Task: estimate the ωB97M-V/SMD//B3LYP-D4 with 12 explicit outer waters result for the aqueous equilibrium [Sc(C2H5O7P2)(H2O)4] ⇌ [Sc(C2H5O7P2)(OH)(H2O)3]⁻ + H⁺ (ligand, in any protonation state: 1-hydroxyethane-1,1-diphosphonate) (remark: this method missed its lab check; the method's mean absolute error on like measurements is 1.6 log units).
Answer: pKa (25 °C) 2.7 and standard free energy of reaction (ΔG°_r, 25 °C) 15.6 kJ mol⁻¹

Q: What does HSE06 give for V substituting for Si close to the interface of SiO$_2$ with the polar 4H-SiC surfaces (in 4H-SiC, 1.3 Å from C-face SiO$_2$/4H-SiC(000-1) interface 2, site coordinated by 4 C) (remark: one site in one model)?
A: The optical charge-transition level from charge 0 to -1, relative to the 4H-SiC VBM is 2.62 eV, the ionic relaxation energy in charge state -1 after a vertical transition from charge state 0 is 0.45 eV, the optical charge-transition level from charge -1 to 0, relative to the 4H-SiC VBM is 1.72 eV, the ionic relaxation energy in charge state 0 after a vertical transition from charge state -1 is 0.45 eV and the configuration coordinate displacement ΔQ for the 0/-1 transition is 0.9 amu^½ Å.

Task: estimate the HSE06 result for wurtzite-type AlN with strontium substituted on 12.5% and hafnium on 12.5% of the cation sites (stress-free, Al$_{36}$Sr$_6$Hf$_6$N$_{48}$ SQS supercell, one configuration) (remark: the same calculation in r2SCAN+rVV10 missed its lab check).
Answer: kt2 (electromechanical coupling) 6.3 %

Task: estimate the DD-r2SCAN result for Ti incorporated on the Ge sublattice ($\mathrm{Ti_{Ge}}$) in quartz-type germanium dioxide (net spin moment: 1 μB for charge +1, 0 μB for charge 0) (remark: the same atoms are lower as another defect; the carrier changes its orbital on the way; from an extrapolated curve; such barriers missed their lab check, and real ones can be far lower).
Answer: classical barrier to hole trapping by the defect in charge state 0, from configuration-coordinate curves 0.00 eV

Q: What does harmonic transition-state theory on rev-vdW-DF2 give for the reaction CoH(PF$_3$)$_4$* → Co(PF$_3$)$_4$* + H* on Si-terminated CoSi$_2$(111) precovered with 8.1 H per nm² (simulation cell of 1.49 nm² in the surface plane) (remark: this method missed its lab check on clean surfaces' barriers; the layer has a lower arrangement that the search missed; may be too fast, as any rise to the separated fragments isn't counted)?
A: The lg(k$_{fwd}$/s⁻¹) at 200 °C is 10.6, the lg(k$_{fwd}$/s⁻¹) at 300 °C is 11.1, the lg(k$_{fwd}$/s⁻¹) at 400 °C is 11.4 and the log10(s$_r$) at 300 °C, with s$_r$ the reactive sticking coefficient without blocking by the layer is -0.6.

Q: What does LAK on r2SCAN geometries give for an O atom (bonded to 3 In and 1 Zn; 2.92 Å from the defect) at an O vacancy (charge +2; the missing O was bonded to 4 In; nearest metals In at 2.3 Å, In at 2.5 Å, In at 2.6 Å, Zn at 3.2 Å and In at 3.4 Å) in amorphous phase of In-Ga-Zn-O with 4:2:3 cation stoichiometry (remark: such values missed their lab check; a learned potential made the glass)?
A: The C_Q(¹⁷O) is 1.82 MHz.

Q: What does LAK on r2SCAN+rVV10 geometries give for 2H-MoTe2 (P63/mmc) with Br on 1% of the Te sites (2.6×10²⁰ cm⁻³) (bulk layered crystal, periodic array of neutral dopants, at the undoped r2SCAN+rVV10 lattice, site symmetry m, no spin-orbit coupling) (remark: not checked against measurements; another form is close in energy, and other methods may prefer it)?
A: The theoretical mean height above the valence band edge of the majority-spin impurity band in the forbidden gap is 0.53 eV, the theoretical lower edge of the majority-spin in-gap impurity band relative to the VBM is 0.50 eV, the theoretical highest energy of the dopant-induced gap band in the majority spin channel with respect to the VBM is 0.53 eV, the electron filling of the in-gap majority-spin dopant band is 100 %, the fraction of the majority-spin in-gap impurity band localized on Br is 3 % and the contribution of the atoms neighboring Br to the majority-spin in-gap impurity band is 55 %.

Task: estimate the r2SCAN result for the O–W complex ($\mathrm{O_{S}}$–$\mathrm{W_{Mo}}$) in molybdenite (molybdenum disulfide) (P6$_3$/mmc) (polytype 2H, measured unit-cell dimensions, charge q = 0) (remark: such values missed their lab check, which had only other elements).
Answer: initial-state S 2p core-level binding energy shift relative to the pristine crystal for an atom 2.4 Å from the defect center -0.02 eV, Mo 3d ΔBE (initial state, defective minus perfect crystal, 2-atom average at 2.4 Å from the defect center) 0.23 eV, S 2p ΔBE (initial state, defective minus perfect crystal, 2-atom average at 2.6 Å from the defect center) -0.01 eV, S 2p ΔBE (initial state, defective minus perfect crystal, 2-atom average at 3.2 Å from the defect center) 0.05 eV, Mo 3d ΔBE (initial state, defective minus perfect crystal, 2-atom average at 3.3 Å from the defect center) 0.00 eV and S 2p ΔBE (initial state, defective minus perfect crystal, 2-atom average at 3.4 Å from the defect center) -0.03 eV

Task: estimate the r2SCAN+rVV10//rev-vdW-DF2 result for the reaction Al(N(CH$_3$)$_2$)3* → Al(N(CH$_3$)$_2$)2* + N(CH$_3$)$_2$* on Al-terminated NiAl(100) (remark: this method puts whole depositions too far uphill).
Answer: energy of reaction with all species adsorbed separately -0.41 eV

Task: estimate the r2SCAN result for an In atom (bonded to 4 O; 3.41 Å from the defect) at interstitial H (charge -1; as H on metal; nearest metals In at 1.7 Å, Ga at 2.6 Å, In at 2.8 Å, In at 3.0 Å and In at 3.4 Å) in amorphous indium-gallium oxide (2:1 In:Ga) (remark: such values missed their lab check, which had only other elements; a learned potential made the glass; usually not the lowest form at this charge; includes a lasting rearrangement of the glass).
Answer: C_Q(¹¹⁵In) -190 MHz and electric-field-gradient (EFG) asymmetry η 0.46

Q: What does LAK with a full core hole on r2SCAN geometries give for an O atom (neighbours Ga at 1.83 Å (which has 4 O), Zn at 1.92 Å (4 O), In at 2.09 Å (6 O)) in amorphous phase of In-Ga-Zn-O with 1:1:4 cation stoichiometry (melt-quench model no. 6, without defects, 1 eV smearing, energy calibration from the experimental ZnO peak position) (remark: not checked against measurements; a learned potential made the glass)?
A: The maximum cross-section σ$_{max}$ of the 1st of 2 O K-edge absorption peaks is 1.10 Mb and the cross section at the 2nd of 2 maxima in the O K-edge NEXAFS is 0.59 Mb.

Task: estimate the r2SCAN result for F-43m GaSb containing 5.5×10²⁰ cm⁻³ of S_Sb defects (3.12% of Sb sites) (ordered doping with neutral centers, lattice parameters constrained to undoped r2SCAN+rVV10 values, excluding spin-orbit coupling) (remark: the same calculation in HSE06 missed its lab check).
Answer: rigid-band blue shift of the absorption edge of the undoped host at the same electron density 0.592 eV, m*$_{opt}$ (undoped host, rigid bands, same electron concentration) 0.171 m0 and unscreened free-carrier plasma energy from rigid filling of the undoped host's conduction bands to the same electron concentration 2.11 eV

Task: estimate the r2SCAN result for H interstitial in amorphous In-Zn-O (In:Zn = 1:2) (sample #4 (156 atoms), Fermi level at the CBM, relative to ½H$_2$) (remark: a learned potential made the glass; the activation energy is too high, to judge by measurements).
Answer: formation plus migration energy for long-range diffusion, from the lowest-energy site, charge state +1 -0.26 eV

Task: estimate the harmonic transition-state theory on rev-vdW-DF2 result for the surface reaction Ru(CH$_2$CHCHCH$_2$)(CO)$_3$_ads → Ru(CH$_2$CHCHCH)(CO)$_3$_ads + H_ads on single-crystal Ru(0001) (remark: this method missed its lab check on barriers; a ligand is bound by another atom than usual).
Answer: lg(k$_{fwd}$/s⁻¹) at 200 °C 11.2, lg(k$_{fwd}$/s⁻¹) at 300 °C 11.6, lg(k$_{fwd}$/s⁻¹) at 400 °C 11.8 and log10 of the reverse reaction rate per site in s⁻¹ at unit coverages and 300 °C 7.7

Q: What does r2SCAN-D4/SMD//B3LYP-D4 with no outer waters give for the aqueous conversion of [Te(C2H3O2)(OH)3(H2O)] (distorted square pyramidal, singlet, ligand bound by 1 carboxyl O) to [Te(C2H3O2)(OH)3] (seesaw, singlet, ligand bound by 1 carboxyl O) (balanced by liquid water; ligand, in any protonation state: acetate) (remark: not checked against measurements)?
A: The ΔG⦵ at 25 °C is -3.4 kJ mol⁻¹.

Task: estimate the B3LYP-D4/C-PCM with no outer waters result for [Ru(C$_2$H$_5$O$_7$P$_2$)(OH)(H$_2$O)$_2$] (solvent: water) (octahedral, triplet, ligand bound by 1 alcohol O and 2 phosphoryl O, protonated at phosphoryl O ×2; ligand, in any protonation state: 1-hydroxyethane-1,1-diphosphonate).
Answer: Ru–O_alcohol distance to the ligand 1.920 Å, shortest bond length from Ru to the ligand's phosphoryl O 2.001 Å, longest Ru–O_phosphoryl bond length 2.038 Å, bond distance between ruthenium and the hydroxyl oxygen 1.899 Å, d$_{min}$(Ru–OH2) 2.091 Å and longest Ru–water bond distance 2.112 Å

Q: What does harmonic transition-state theory on optB88-vdW//rev-vdW-DF2 give for the reaction H2O2* → 2 OH* on Rh(111) precovered with 1.3 hfac per nm² (1.57 nm² cell, hfac: hexafluoroacetylacetonate) (remark: the same calculation in rev-vdW-DF2 missed its lab check on clean surfaces' barriers; any barrier to entering the layer is left out; the saddle is mainly another motion than the bond's breaking)?
A: The log10(s$_r$) at 300 °C, with s$_r$ the reactive sticking coefficient without blocking by the layer is 0.0.

Q: What does RPBE-D3//r2SCAN+rVV10 give for Ti(OiPr)4 adsorbed on hydroxylated rutile SnO2(110), with 4.7 terminal OH and 4.7 bridging OH per nm² (coverage 0.58 per nm², reacted: TiC12H29O4 (with H from the surface, on O)) (remark: not checked against measurements; depends on the slab's thickness; other products may be lower)?
A: The energy change on reactive adsorption of the gas-phase molecule (negative if exothermic) is -1.47 eV.

Q: What does harmonic transition-state theory on optB88-vdW//rev-vdW-DF2 give for the reaction CH4* → CH3* + H* on Si-terminated NbSi2(10-12) precovered with 15.6 Si per nm² (1.53 nm² cell) (remark: the same calculation in rev-vdW-DF2 missed its lab check on clean surfaces' barriers; an adsorbed state may be short-lived; the layer has a lower arrangement that the search missed; the layer is metastable; may be too fast, as any rise to the separated fragments isn't counted)?
A: The lg(k$_{fwd}$/s⁻¹) at 200 °C is -9.7, the lg(k$_{fwd}$/s⁻¹) at 300 °C is -6.2 and the lg(k$_{fwd}$/s⁻¹) at 400 °C is -3.8.

Task: estimate the PBEsol on HSE06 geometries result for the Si–O complex ($\mathrm{Si_{Al}}$–$\mathrm{O_{i}}$) in α-alumina (q = 0, S = 1/2, approximately C1 symmetry) (remark: this charge is never the stable one).
Answer: total spin population on the Al atoms -0.01 electrons, total spin population on the O atoms 1.00 electrons and total spin population on the Si atoms 0.01 electrons

Q: What does LAK on r2SCAN geometries give for an O atom (bonded to 4 Zn; 3.09 Å from the defect) at an O vacancy (charge +2; the missing O was bonded to 1 Ga and 2 Zn; nearest metals Zn at 1.9 Å, Ga at 2.2 Å, Zn at 2.6 Å, Ga at 3.2 Å and Ga at 3.9 Å) in amorphous gallium-zinc oxide (1:2 Ga:Zn) (remark: such values missed their lab check; a learned potential made the glass; includes a lasting rearrangement of the glass)?
A: The C_Q(¹⁷O) is 1.54 MHz.

Q: What does harmonic transition-state theory on optB88-vdW//rev-vdW-DF2 give for CH$_2$CH* → CH$_2$C* + H* on Al/Ru-terminated RuAl(110) (remark: the same calculation in rev-vdW-DF2 missed its lab check on barriers)?
A: The lg(k$_{fwd}$/s⁻¹) at 200 °C is 10.1, the lg(k$_{fwd}$/s⁻¹) at 300 °C is 10.7, the lg(k$_{fwd}$/s⁻¹) at 400 °C is 11.2 and the log10 of the reverse reaction rate per site in s⁻¹ at unit coverages and 300 °C is 6.4.

Q: What does r2SCAN+rVV10 with HSE06 band edges + a hydrogenic model with r2SCAN's band mass give for K incorporated on the Pb sublattice ($\mathrm{K_{Pb}}$) in clausthalite (lead selenide) (remark: spin-orbit coupling matters here, and is left out; this method missed its lab check)?
A: The trap level E$_t$ − E$_v$ (0/-1) is 0.00 eV and the trap depth E$_c$ − E$_t$ (0/-1) is 0.72 eV.

Task: estimate the r2SCAN+rVV10//rev-vdW-DF2 result for the reaction SiH$_3$CH$_3$* → SiH$_2$CH$_3$* + H* on Si-terminated MnP-type RhSi(011) (axes b < a < c) precovered with 10.1 F per nm² (simulation cell of 1.58 nm² in the surface plane) (remark: the same calculation in rev-vdW-DF2 missed its lab check on clean surfaces' barriers; the surface itself rearranges; the layer rearranges into a lower form than its reference; the layer has a lower arrangement that the search missed; counts from the reactant's rearranged layer; may include a further rebuilding of the surface; the barrier may be too low, as DFT didn't follow the whole path).
Answer: forward barrier E$_a$,fwd, referenced to the adsorbed reactant 0.02 eV

Q: What does r2SCAN give for a Zn atom (bonded to 4 O; 2.57 Å from the defect) at an O vacancy (charge +2; the missing O was bonded to 4 Zn; nearest metals Zn at 2.3 Å, Zn at 2.4 Å, Zn at 2.6 Å, Zn at 3.3 Å and Zn at 3.4 Å) in amorphous gallium-zinc oxide (1:5 Ga:Zn) (remark: such values missed their lab check; a learned potential made the glass)?
A: The nuclear quadrupole coupling constant C_Q of ⁶⁷Zn is 35.1 MHz and the electric-field-gradient (EFG) asymmetry η is 0.49.

Q: What does ωB97X-D3(BJ) give for gaseous Sb(NHMe)3⁻ (doublet, anion of: tris(methylamido)antimony) (remark: the ion is at best metastable)?
A: The zero-point energy correction is 4.341 eV.

Task: estimate the r2SCAN+rVV10 result for ZB AlN containing 4.17% neodymium (cation basis) (stress-free, Al$_{46}$Nd$_2$N$_{48}$ SQS supercell, one configuration) (remark: not checked against measurements).
Answer: a-axis lattice constant 4.410 Å

Q: What does r2SCAN give for an O atom (bonded to 1 In and 2 Ga; 2.17 Å from the defect) at an O vacancy (charge +2; the missing O was bonded to 1 In and 3 Ga; nearest metals Ga at 2.2 Å, Ga at 2.3 Å, Ga at 2.3 Å, In at 2.7 Å and Ga at 3.0 Å) in amorphous indium-gallium oxide (1:1 In:Ga) (remark: not checked against measurements; a learned potential made the glass; without the cell's charged background, about 0.2 eV higher per unit of positive charge; with the core hole its sign may differ)?
A: The ΔE$_B$(O 1s, initial state) with respect to the pristine-film O average is 0.47 eV and the defect-induced initial-state shift in the O 1s binding energy of the same atom is 0.80 eV.

Task: estimate the optB88-vdW//rev-vdW-DF2 result for the reaction Co(iPr-amd)2* → Co(CH3CH(CH2)NC(CH3)NCH(CH3)CH3)(iPr-amd)* + H* on Co/Si-terminated CoSi(100) precovered with 2.6 CH3 per nm² (1.56 nm² cell, iPr-amd: N,N'-diisopropylacetamidinate) (remark: the same calculation in rev-vdW-DF2 missed its lab check on clean surfaces' barriers).
Answer: apparent activation barrier, referenced to the gas-phase reactant -2.30 eV

Task: estimate the rev-vdW-DF2//r2SCAN+rVV10 result for the etch step (*O)2SiF2 + CF3(g) → (*O)SiF2(CF3) + *O• (CF3• breaking the Si-O back bond, from the Si side; once the site has reacted with 1 HF) on amorphous SiO2 with 4.1 F per nm² (at a site where one Si atom starts bonded to F at 1.56, F at 1.57, O at 1.60, O at 1.60 Å, 1.45 nm² cell) (remark: not checked against measurements; one patch of a glass that a learned potential made; one site of one small amorphous model; the surface is metastable, as it has a lower form).
Answer: ΔE$_{ads}$ before reaction (negative if bound) -0.18 eV and reaction energy relative to the separated reactants 2.16 eV

Q: What does HSE06 give for the Be–H complex ($\mathrm{Be_{Ga}}$–$\mathrm{H_{i}}$) in beta-gallium oxide (C2/m) (charge +1, spin 1/2, on the Ga site with 4 O at a mean 1.84 Å, about C1 symmetry, nucleus: H with 1 O at 0.97 Å, part of the defect, 3.14 Å from the atom with the most spin)?
A: The isotropic ¹H HFCC a$_{iso}$ is -0.48 MHz, the ¹H anisotropic hyperfine constant b (A∥ = a + 2b) is 1.97 MHz and the spin density integrated over the atom's Voronoi cell is 0.001 electrons.

Q: What does PBEsol ΔSCF on HSE06 geometries give for an added F atom (bonded to 1 Hf at 2.11 Å and 1 Zr at 2.16 Å with an angle of 125°; 0.7 Å into the orthorhombic Hf0.5Zr0.5O2 from the interface) at an O vacancy with added F (charge -1; 0.7 Å into the orthorhombic Hf0.5Zr0.5O2 from the interface) in a stack of orthorhombic Hf$_{0.5}$Zr$_{0.5}$O$_2$(100) slab supported on non-crystalline SiO$_2$ (remark: atoms' shifts narrowly missed their lab check; one small model of the interface; the alloy is an ordered stand-in)?
A: The core-level F 1s binding energy (from the valence band maximum of orthorhombic Hf0.5Zr0.5O2, calibrated to one measured line) is 682.96 eV.